First-principles data

compound	symmetry	functional	bulk modulus [GPa]
tetraarsenic triselenide	Pnma, orthorhombic	r2SCAN+D4	10
Al1 Ta1	Cmmm, orthorhombic	r²SCAN	167
Co2 Hf3 In3	P-62m, hexagonal	GGA-PBEsol	135
zinc-blende GeSi	F-43m	r²SCAN	84
Bi3 N1 Sr5	I4/mcm, tetragonal	r2SCAN+rVV10	31
Na1 O2 Rh1	P6<sub>3</sub>/mmc, hexagonal	r2SCAN+rVV10	140
Al3 Pd2 Ti1	P4/mmm, tetragonal	r²SCAN	149
Li4 Nb3 O12 Ta1	R3, rhombohedral	r²SCAN	121
orthorhombic SiP	Cmc21	r2SCAN+rVV10	36
Nb4 Si1 Te4	Pbam, orthorhombic	r²SCAN	20
Ca1 Pd1 Sn2	Cmcm, orthorhombic	r²SCAN	65
Ba1 Fe4 Mn2 O11	P6<sub>3</sub>/mmc, hexagonal	r2SCAN+U	194